Formula, Space group, System, Method, Remark, Result
vlodavetsite (Ca2Al(SO4)2ClF2·4H2O), -, "(100) surface plane, O termination above O2H2, from the bulk band edges", r2SCAN meta-GGA, -, electron affinity 1.60 eV
intermetallic Sc3Rh4Zn, "R-3m, no. 166", "(0001) surface plane, half a plane of Zn termination above Rh", r2SCAN meta-GGA, -, tensile surface stress averaged over directions 0.6 N/m
Ga4AlSb5, R3m, "Si on Ga's site, site 3a at 0 0 0.6", DD-RSH-CAM, -, transition level above valence band (+1/0) 1.07 eV; transition level below conduction band (+1/0) 0.00 eV
C40 TaSi2, -, "Si_i diffusion, path: the easiest", r2SCAN on a learned potential's paths, -, migration barrier 0.51 eV
Sb2AsS2, C2/m, -, HSE06 hybrid DFT, -, computed layer band gap 1.57 eV
trigonal Y2O2S, -, "interstitial yttrium, in the growth that favours it most", r2SCAN with HSE06 band edges, -, formation energy with Fermi level at valence band top (charge +3) -3.12 eV; formation energy with Fermi level at valence band top (charge +2) -0.68 eV; formation energy with Fermi level at valence band top (charge +1) 2.03 eV; formation energy with Fermi level at valence band top (charge 0) 5.74 eV; formation energy with Fermi level at valence band top (charge -1) 9.73 eV; formation energy with Fermi level at valence band top (charge -2) 13.89 eV
C-type Y2O3, -, hydrogen in an interstitial position next to aluminum at the yttrium position, r2SCAN meta-GGA, -, binding energy (positive if they attract) (Al_Y(+1) + H_i(+1) → Al_Y–H_i(+2)) 0.33 eV; binding energy (positive if they attract) (Al_Y(0) + H_i(+1) → Al_Y–H_i(+1)) 0.57 eV; binding energy (positive if they attract) (Al_Y(0) + H_i(-1) → Al_Y–H_i(-1)) -0.07 eV
scandium sulfide Sc2S3, "Fddd, no. 70", "(010) surface plane, Sc2S3 termination above Sc2S3, from the bulk band edges", HSE06 hybrid DFT, -, electron affinity 4.15 eV
tantalum cobalt arsenide Ta4Co5As5, "I-4, no. 82", "arsenic-site vacancy, site 2c at 0 0.5 0.25", r2SCAN with HSE06 band edges, further charges may be stable, unpaired electrons (charge +1) 0.00; unpaired electrons (charge 0) 1
ZrRhGa, P-62m, "(10-10) surface, ending in half a plane of Ga over Rh and, on the other side, ending in half a plane of Ga over ZrRhGa", r2SCAN meta-GGA, -, mean surface energy 1.94 J/m²; mean tensile surface stress averaged over directions 1.2 N/m
lanthanum zinc oxide La3ZnO, "Imma, no. 74", "(110) surface plane, La termination above LaZn", r2SCAN+rVV10, -, work function 3.10 eV
4H-SiC, "P63mc, no. 186", fluorine in an interstitial position next to carbon on the silicon site, HSE06 hybrid DFT, the host may rearrange around C_Si–F_i(+1); C_Si–F_i can rearrange into a lower defect; shallow levels aren't counted, highest stable charge 1 e